{"formula": "Al1 Ga2 O6 Sc1", "sg": "R3", "case": "Sn at the Ga position (Sn(Ga)) (site 2 of 2), substituted fraction x = 1/8", "xc": "vdW-DF-cx", "remark": "doubtful: it includes the strain energy of another functional's geometry", "substitution energy [eV]": 3.14}
{"formula": "beta-Ti3Au", "case": "Ag at the Au position (Ag(Au)), 12.5% Ag-doped", "xc": "PBEsol", "density of states within about 0.4 eV of the Fermi level [states/eV per atom]": 1.105}
{"formula": "ordered Hg0.5Zn0.5S", "sg": "P3m1", "xc": "HSE06", "calculated widest gap near the Fermi level [eV]": 1.306, "calculated gap between filled and empty levels [eV]": 1.306}
{"formula": "Al4 Cu1 Ti1", "sg": "I-4m2", "case": "neutral interstitial N atom (N(i)), calculated in a cell of 24 atoms", "xc": "r²SCAN", "density of states within about 0.4 eV of the Fermi level [states/eV per atom]": 0.417}
{"formula": "Pb1 Se5 Sn4", "sg": "I4/mmm", "xc": "LDA", "shear modulus (Hill average) [GPa]": 34.68, "Young's modulus (Hill average) [GPa]": 87.19, "elastic constant C11 [GPa]": 104.2, "elastic constant C12 [GPa]": 63.67, "elastic constant C13 [GPa]": 11.77, "elastic constant C33 [GPa]": 155.7}
{"formula": "Cu3 Li1", "sg": "I4/mmm", "case": "neutral Li-on-Cu antisite (Li(Cu)) (site 1 of 2), supercell of 32 atoms, under lithium-rich conditions", "xc": "PET-OMat-S (machine-learned potential)", "defect formation energy [eV]": -0.08}
{"formula": "Cd2PCl", "case": "(11-20) film, about 9 Å thick (on the ordered crystal's own axes)", "xc": "PBEsol", "ionization potential [eV]": 5.36}
{"formula": "cubic antiperovskite Ca3NP", "xc": "r²SCAN+rVV10", "Poisson's ratio (Hill average)": 0.169, "longitudinal speed of sound in a polycrystal [km/s]": 7.375, "transverse speed of sound in a polycrystal [km/s]": 4.654, "elastic Debye temperature [K]": 554.9}
{"formula": "InAl2SbAs2", "sg": "Imm2", "case": "(100) surface, 4.2 Å film", "xc": "HSE06", "electron affinity [eV]": 3.38}
{"formula": "Ce1 Ge2 Mn2", "sg": "I4/mmm", "xc": "PET-OMat-S (machine-learned potential)", "volume [Å³ per atom]": 17.3}
{"formula": "Al1 B1 N2", "case": "O at the N position (O(N)) (next to 2 B) in a sheet, substituted fraction x = 1/16", "xc": "optB88-vdW", "work function [eV]": 2.15}
{"formula": "Cd1 Hg1 S1 Te1", "sg": "P3m1", "xc": "PET-OMAD-S (machine-learned potential)", "elastic constant C11 [GPa]": 62.38, "elastic constant C12 [GPa]": 42.51, "elastic constant C13 [GPa]": 35.30, "elastic constant C33 [GPa]": 75.21, "elastic constant C44 [GPa]": -3.17}
{"formula": "HfZrC2", "sg": "R-3m", "case": "(10-10) surface, 5.7 Å film", "xc": "PBE", "work function [eV]": 3.95}
{"formula": "hexagonal GaTe", "sg": "P63/mmc", "case": "sheet, 1 layer", "xc": "LDA", "electron affinity [eV]": 3.76}
{"formula": "Al1 As4 Ga3 In2 Sb2", "sg": "Cm", "xc": "r²SCAN", "calculated band gap [eV]": 0.25}
{"formula": "ordered Mo0.5W0.5Si2", "sg": "Cmmm", "case": "neutral Si vacancy (V(Si)) (next to 3 Mo, 5 Si and 2 W), supercell size: 36 atoms, reference: pure elements", "xc": "PET-OMat-S (machine-learned potential)", "defect formation energy [eV]": 2.13}